{"compound": "Y-Cu-Al-In compound Y6Cu2AlIn3", "space_group": "I4mm, No. 107", "method": "PET-MAD-S 1.6 (machine-learned potential)", "bulk modulus [GPa]": 61}
{"compound": "CdPb2Sn2Te5", "space_group": "Imm2", "method": "LAK", "density of states within about 0.2 eV of the Fermi level [states/eV per atom]": 0.045}
{"compound": "GaAl5As5Sb", "space_group": "P3m1, No. 156", "method": "mBEEF", "formation energy [eV per atom]": -0.54}
{"compound": "Rb2SeCl4Br2", "space_group": "I4/mmm", "method": "PET-MAD-S 1.6 (machine-learned potential)", "shear modulus (Hill average) [GPa]": 7.57, "Young's modulus (Hill average) [GPa]": 19.28, "elastic constant C11 [GPa]": 24.28, "elastic constant C12 [GPa]": 6.33, "elastic constant C13 [GPa]": 11.45, "elastic constant C33 [GPa]": 20.67}
{"compound": "Nb-Ni-Cu-Al compound NbNiCuAl", "space_group": "P-6m2, No. 187", "method": "SevenNet-l3i5 (machine-learned potential)", "lowest optical phonon at the zone centre (negative if imaginary) [cm⁻¹]": 93.26}
{"compound": "sodium lanthanum tantalum oxide NaLa2TaO6", "space_group": "P21/c, No. 14", "system": "+0.75% shear, axes [010] and [100]", "method": "HSE06 hybrid DFT", "mean distance to the nearest neighbour [Å]": 2.096, "shortest distance from Na to its first shell of neighbours [Å]": 2.319, "longest distance from Na to its first shell of neighbours [Å]": 2.399}
{"compound": "nickel zinc carbide Ni6Zn2C", "space_group": "Fm-3m, No. 225", "method": "MS-PBEl", "density of states within about 0.2 eV of the Fermi level [states/eV per atom]": 0.217}
{"compound": "Ba2Ag2SO3", "space_group": "Fmmm, No. 69", "method": "HSE06 hybrid DFT", "formation energy [eV per atom]": -1.17}
{"compound": "W-Ru compound WRu", "space_group": "Pm-3m, No. 221", "system": "with the lattice vectors of TiRu", "method": "PBEsol+SOC", "remark": "doubtful", "largest spin moment on one atom [μB]": 0.357}
{"compound": "AlBP2", "space_group": "R3m", "system": "at 1.5 GPa", "method": "PBEsol on HSE06 bands + spin-orbit coupling", "remark": "doubtful", "electron mobility at 300 K (mean over directions) [cm²/(V s)]": 548.4, "electron mobility at 300 K (in the basal plane) [cm²/(V s)]": 476.9, "electron mobility at 300 K (along c) [cm²/(V s)]": 691.5, "hole mobility at 300 K (mean over directions) [cm²/(V s)]": 320.1, "hole mobility at 300 K (in the basal plane) [cm²/(V s)]": 429.5, "hole mobility at 300 K (along c) [cm²/(V s)]": 101.4}
{"compound": "CaFeOSe", "space_group": "P21, No. 4", "method": "HSE06 hybrid DFT", "net magnetic moment [μB per atom]": 0.00}
{"compound": "Co-Ni-Cd compound CoNiCd2", "space_group": "P4/mmm, No. 123", "method": "r2SCAN meta-GGA", "remark": "doubtful", "net magnetic moment [μB per atom]": 0.38}
{"compound": "B3 beryllium sulfide", "system": "uniaxial strain ε = +1% along [110]", "method": "HSE12s", "calculated smallest direct gap [eV]": 6.863}
{"compound": "Ag2CdTiS2Te2", "space_group": "Fmm2, No. 42", "method": "DFT (PBEsol)", "formation energy [eV per atom]": -0.43}
{"compound": "gold gallium aluminum antimonide Au3GaAlSb5", "space_group": "R3m, No. 160", "method": "PET-OMAD-S (machine-learned potential)", "remark": "without LO-TO splitting", "highest zone-center phonon frequency [cm⁻¹]": 308}
{"compound": "Ta3P5", "space_group": "Cmcm", "system": "+1.5% biaxial strain in the (010) plane", "method": "DFT (PBEsol)", "remark": "doubtful: this method may have relaxed the cell to another structure than the given one", "volume [Å³ per atom]": 17.4}